Simulation summary

| Compound | Space group | Functional | Magnetic moment per atom [μ_B/atom] |
|---|---|---|---|
| Sn3Ga2Ca3O12 | I4_1/acd, tetragonal | r2SCAN | 0.0 |